Simulation summary

compound  case  theory  remark  wall energy (negative if stripes are preferred) [meV/Å]  peak polar displacement between the walls as a share of the uniform layer's
uncharged 180° domain wall in an SnS-type monolayer of Pb2STe (Pb and S above, Pb and Te below)  started on a row with a lower metal, two walls per 6 cells  LDA  not checked against measurements; the wall may be at a saddle, and functionals differ widely  13.44  1.02